Simulation summary

When the reaction N2H4(g) → NH2* + NH2* (dissociative adsorption; NH2 goes to the Ga atom and NH2 to the N atom) at two top atoms that face each other across a trough (bare Ga and bare N) on clean (101̄0)-oriented GaN surface (surface cell area 1.32 nm²) is calculated with r2SCAN+rVV10, the Bader charge of the reacting Ga atom at the transition state is 1.73 e.